Compound	Symmetry	Functional	Remark	Energy relative to the composition-weighted average of CaGe2P2 and CaSn2P2 in their R-3m forms [meV atom⁻¹]
CaSnGeP2	R3m, No. 160	hybrid DFT (HSE06)	doubtful: it includes the strain energy of another functional's geometry	4.689